Calculated properties

1. a-In–Ga–Zn–O with cation ratio In:Ga:Zn = 4:1:1, O atom (bonded to 2 In and 1 Zn at 1.87 to 2.14 Å), melt-quench model no. 1, without defects: r²SCAN (remark: such values missed their lab check; a learned potential made the glass) ¹⁷O quadrupolar coupling constant C_Q 5.06 MHz, EFG asymmetry parameter η 0.42
2. elementary step NH2* + O* → NH* + OH* on Ru(10-15): optB88-vdW//rev-vdW-DF2 (remark: the same calculation in rev-vdW-DF2 missed its lab check) barrier height from the separately adsorbed reactants 1.50 eV
3. beta-silicon nitride, interstitial Ti atom, charge +1, spin 3/2, about S6 symmetry, nucleus: Ti with 6 N at 2.43 Å, part of the defect and with the most spin: DD-PBE0 on HSE06 geometries (remark: transition-metal guests' couplings missed their lab check; the orbital term is left out, and may be large) A_dip(⁴⁷Ti) (A∥ = A_iso + 2A_dip) -1.35 MHz
4. bond scission in a free W(C2H4)(CO)5 molecule to form W(C2H4)(CO)4 and CO: PBE0-D3(BJ)//ωB97X-D3(BJ) (remark: not checked against measurements) BDE(0 K) 1.68 eV
5. RhF3* on Rh(111): detailed balance with unit sticking on RPBE//rev-vdW-DF2 (remark: the same calculation in rev-vdW-DF2 missed its lab check on binding energies; some starts fell apart, so it may be short-lived) log₁₀ of the desorption rate coefficient in s⁻¹ at 200 °C -8.1, log₁₀ of the desorption rate coefficient in s⁻¹ at 300 °C -3.6, log₁₀ of the desorption rate coefficient in s⁻¹ at 400 °C -0.5
6. cubic aluminum arsenide (F-43m), under (111)[11-2] shear, all other stress components relaxed: r²SCAN effective elastic constant of the slowest sound wave at shear strain γ = 35% 5.5 GPa
7. LaRh3 (P63/mmc), r2SCAN structure: LAK mean Fermi velocity vF 3.71 ×10⁵ m/s
8. Pca21-phase Hf0.5Zr0.5O2 doped with 3.12% Y and 3.12% Ga (cation-site basis) and containing 1.56% compensating O vacancies (O-site basis), unstressed, one Hf15Zr15YGaO63 SQS, uniform polarization inversion, polar → tetragonal → reversed polar: r²SCAN (remark: the same calculation in r2SCAN+rVV10 missed its lab check; real films switch at far lower fields) intrinsic coercive field from max. dE/dP along the path, forward switching 10.6 MV/cm, ideal coercive field from the steepest point of the switching energy profile, backward 5.6 MV/cm